Task: estimate the hybrid DFT (HSE06) result for the neutral iridium vacancy in MoIrSi (space group Pnma) (24-atom cell, from the pure elements) (remark: doubtful: it includes the strain energy of another functional's geometry).
Answer: energy of formation 2.64 eV